At the DFT (r2SCAN) level, scheelite-type yttrium vanadate (ε_[001] = -1%, uniaxial) shows a mean ε_trans of 0.274 %.
At the DFT (PBEsol) level, ZrNbGe₂Sb₂ (P4mm) shows a formation energy of -0.55 eV atom⁻¹.
At the DFT (r2SCAN) level, Cs₂AlH₅ (P4/mmm) shows a formation energy of -0.32 eV atom⁻¹.
According to r²SCAN-L, YAlN2 (P2/m) has a mean atomic volume of 11.6 Å³ per atom.